{"formula": "sapphire (alumina)", "case": "Al-site Na, charge -1, spin 1/2, about C1 symmetry, nucleus: Al with 6 O at 1.81 to 2.04 Å, 1.88 Å from the atom with the most spin", "xc": "HSE06", "quadrupole coupling eQVzz/h of ²⁷Al [MHz]": -4.81, "field-gradient asymmetry η": 0.83, "net spin on the atom (in its Voronoi cell) [electrons]": -0.007, "net s spin on the atom (in its PAW sphere) [electrons]": -0.003, "net p spin on the atom (in its PAW sphere) [electrons]": -0.004, "net d spin on the atom (in its PAW sphere) [electrons]": -0.001}
{"formula": "wurtzite AlN", "sg": "P63mc", "case": "Li on Al's site next to Sc on Al's site, charge -1, spin 1/2, about Cs symmetry, nucleus: Al with 4 N at 1.85 to 1.91 Å, 1.85 Å from the atom with the most spin, mean of 2 alike", "xc": "HSE06", "quadrupole coupling eQVzz/h of ²⁷Al [MHz]": 5.21, "field-gradient asymmetry η": 0.50, "net spin on the atom (in its Voronoi cell) [electrons]": -0.002, "net s spin on the atom (in its PAW sphere) [electrons]": -0.003, "net p spin on the atom (in its PAW sphere) [electrons]": -0.005, "net d spin on the atom (in its PAW sphere) [electrons]": 0.004}